According to r²SCAN+rVV10, Rb2 Se2 Te1 [Cmc2_1, #36] has a vibrational free energy at 50 K of 15 meV atom⁻¹, a vibrational free energy at 100 K of 6 meV atom⁻¹, a vibrational free energy at 200 K of -27 meV atom⁻¹, a vibrational free energy at 298 K of -72 meV atom⁻¹, a vibrational free energy at 600 K of -255 meV atom⁻¹ and a vibrational free energy at 1000 K of -557 meV atom⁻¹. According to DFT-r2SCAN, PX-phase PbTiO3 has a vibrational free energy at 50 K of 59 meV atom⁻¹, a vibrational free energy at 100 K of 56 meV atom⁻¹, a vibrational free energy at 200 K of 43 meV atom⁻¹, a vibrational free energy at 298 K of 22 meV atom⁻¹, a vibrational free energy at 600 K of -80 meV atom⁻¹ and a vibrational free energy at 1000 K of -270 meV atom⁻¹. According to DFT-r2SCAN, Al1 Ca2 Cu1 O5 [Ima2, #46] has a vibrational free energy at 50 K of 67 meV atom⁻¹, a vibrational free energy at 100 K of 66 meV atom⁻¹, a vibrational free energy at 200 K of 58 meV atom⁻¹, a vibrational free energy at 298 K of 43 meV atom⁻¹, a vibrational free energy at 600 K of -40 meV atom⁻¹ and a vibrational free energy at 1000 K of -204 meV atom⁻¹. According to r²SCAN+rVV10, AgAuS2 [C2/m] has a vibrational free energy at 50 K of 32 meV atom⁻¹, a vibrational free energy at 100 K of 26 meV atom⁻¹, a vibrational free energy at 200 K of 3 meV atom⁻¹, a vibrational free energy at 298 K of -30 meV atom⁻¹, a vibrational free energy at 600 K of -174 meV atom⁻¹ and a vibrational free energy at 1000 K of -424 meV atom⁻¹. According to DFT-r2SCAN, Mg3 Mo1 N4 [Pmn2_1, #31] has a vibrational free energy at 50 K of 79 meV atom⁻¹, a vibrational free energy at 100 K of 78 meV atom⁻¹, a vibrational free energy at 200 K of 72 meV atom⁻¹, a vibrational free energy at 298 K of 60 meV atom⁻¹, a vibrational free energy at 600 K of -11 meV atom⁻¹ and a vibrational free energy at 1000 K of -159 meV atom⁻¹. According to DFT-r2SCAN, S3 Ta2 [P6_322, #182] has a vibrational free energy at 50 K of 47 meV atom⁻¹, a vibrational free energy at 100 K of 45 meV atom⁻¹, a vibrational free energy at 200 K of 33 meV atom⁻¹, a vibrational free energy at 298 K of 12 meV atom⁻¹, a vibrational free energy at 600 K of -94 meV atom⁻¹ and a vibrational free energy at 1000 K of -291 meV atom⁻¹. According to DFT-r2SCAN, CuSeO4 [P21/m] has a vibrational free energy at 50 K of 72 meV atom⁻¹, a vibrational free energy at 100 K of 70 meV atom⁻¹, a vibrational free energy at 200 K of 60 meV atom⁻¹, a vibrational free energy at 298 K of 43 meV atom⁻¹, a vibrational free energy at 600 K of -44 meV atom⁻¹ and a vibrational free energy at 1000 K of -214 meV atom⁻¹. At the r²SCAN+U level, Ag2 F8 Ni1 Rh1 [P2/m, #10] shows a vibrational free energy at 50 K of 46 meV atom⁻¹, a vibrational free energy at 100 K of 42 meV atom⁻¹, a vibrational free energy at 200 K of 27 meV atom⁻¹, a vibrational free energy at 298 K of 2 meV atom⁻¹, a vibrational free energy at 600 K of -114 meV atom⁻¹ and a vibrational free energy at 1000 K of -325 meV atom⁻¹. According to r²SCAN+rVV10, AgGaTe2 [P-4m2] has a vibrational free energy at 50 K of 19 meV atom⁻¹, a vibrational free energy at 100 K of 11 meV atom⁻¹, a vibrational free energy at 200 K of -19 meV atom⁻¹, a vibrational free energy at 298 K of -61 meV atom⁻¹, a vibrational free energy at 600 K of -233 meV atom⁻¹ and a vibrational free energy at 1000 K of -520 meV atom⁻¹. According to DFT-r2SCAN, Ga7 In1 N8 [Cm, #8] has a vibrational free energy at 50 K of 76 meV atom⁻¹, a vibrational free energy at 100 K of 75 meV atom⁻¹, a vibrational free energy at 200 K of 67 meV atom⁻¹, a vibrational free energy at 298 K of 53 meV atom⁻¹, a vibrational free energy at 600 K of -24 meV atom⁻¹ and a vibrational free energy at 1000 K of -180 meV atom⁻¹. At the DFT-r2SCAN level, Mn2 P2 Sr1 [I4/mmm, #139] shows a vibrational free energy at 50 K of 35 meV atom⁻¹, a vibrational free energy at 100 K of 32 meV atom⁻¹, a vibrational free energy at 200 K of 15 meV atom⁻¹, a vibrational free energy at 298 K of -12 meV atom⁻¹, a vibrational free energy at 600 K of -139 meV atom⁻¹ and a vibrational free energy at 1000 K of -365 meV atom⁻¹. According to r²SCAN+U, Co1 O3 Rb2 [Cmce, #64] has a vibrational free energy at 50 K of 47 meV atom⁻¹, a vibrational free energy at 100 K of 43 meV atom⁻¹, a vibrational free energy at 200 K of 25 meV atom⁻¹, a vibrational free energy at 298 K of -2 meV atom⁻¹, a vibrational free energy at 600 K of -125 meV atom⁻¹ and a vibrational free energy at 1000 K of -344 meV atom⁻¹.